Formula	Space group	System	Method	Remark	Result
Cu	Fm-3m	free-standing 0.92 nm diameter [100] nanowire, 21 atoms per repeat, 300 K, current along the wire	RPBE on rescaled r²SCAN geometries	not checked against measurements	ballistic conductance 10.1 G₀; specific ballistic conductance Gb/A 1.10 ×10¹⁵ S/m²; conductance per unit cross section relative to bulk in the ballistic limit 1.05; conductivity relative to bulk at the same constant relaxation time 0.876
gas-phase dissociation AlMe(O2CH)⁻ (rearranged) → Al(O2CH)⁻ (rearranged) + CH3	-	-	ωB97M-V//ωB97X-D3(BJ)	not checked against measurements	energy change on dissociation at 0 K 2.94 eV
amorphous InGaZnO4 of low density (5.53 g/cm³)	-	O atom (bonded to 1 In and 2 Ga at 1.85 to 2.13 Å), defect-free, quenched sample 5	r²SCAN with semicore states	such values missed their lab check; a learned potential made the glass	C_Q (e²qQ/h) of ¹⁷O 3.50 MHz
m-phase ZrO2 (P21/c) containing lanthanum at 3.12% and niobium at 3.12% of all cations	-	σ = 0, single SQS configuration, Zr30LaNbO64	PBEsol	-	εr^S (static, mean) 21.6; smallest eigenvalue of the static εr tensor at zero strain change 17.4; second-largest principal static permittivity at constant strain 22.6; largest principal low-frequency dielectric constant, clamped (fixed strain) 24.7
aqueous reaction of the HF2⁻ anion with Zn(OH)(H2O)2-OSn(OH)3 (a model cluster for oxides of In, Ga, Zn or Sn, including IGZO and ITO) that breaks the Zn-O bond	-	3 added explicit waters, c(etchant) = 1 mol/L, via initial addition of the new group to the metal	LC-ωPBE-D3(BJ)/SMD//B3LYP-D4	this method missed its lab check; includes the metal's uptake of water; the metal may hold too few waters; forms with a further bridge, which can be much lower, were left out	reactant-complex free energy at 25 °C, referenced to the free reactants -89.6 kJ mol⁻¹; Gibbs free energy of the first transition state (Zn-F bond formation) relative to the separated reactants at 25 °C -79.9 kJ mol⁻¹; free energy of intermediate 1 (bond not yet cleaved, new ligand other than water bound to the metal) at 25 °C with respect to the separated reactants -115.5 kJ mol⁻¹; ΔG‡(TS2) with respect to the separated reactants for Zn–F bond formation at 25 °C -94.9 kJ mol⁻¹; Gibbs energy of the 2nd intermediate with respect to the infinitely separated reactants at 25 °C (bond retained, new group other than water coordinated to the metal) -107.7 kJ mol⁻¹; ΔG(separated reactants → Zn-O cleavage TS3) at 25 °C -75.7 kJ mol⁻¹
bixbyite In2O3	Ia-3	N on O's site next to N on O's site, charge +1, spin 1/2, about C2 symmetry, nucleus: O with 4 In at 2.12 to 2.27 Å, 3.28 Å from the atom with the most spin, mean of 2 alike	r²SCAN on HSE06 geometries	in a test radical the isotropic part was over 25% off the all-electron value	¹⁷O Fermi contact term -11.2 MHz; ¹⁷O axial hyperfine parameter b with A∥ = a + 2b -2.95 MHz
the gas-phase dissociative ionization e⁻ + Zr(SiH3)Cl3 → ZrCl3⁺ + SiH3 + 2 e⁻	-	-	CCSD(T)//ωB97X-D3(BJ)	not checked against measurements	thermodynamic energy threshold E_thr at 0 K 10.24 eV
gaseous CaO	-	name: calcium monoxide	ωB97M-V//ωB97X-D3(BJ)	-	weight of Ca-centered 4s orbitals in the relaxed anion's excess-electron orbital 63 %; added-electron orbital character not attributable to occupied free-atom shells (geometry-optimized anion) 32 %; root-mean-square radius of the excess electron's orbital at the optimized anion geometry 3.2 angstrom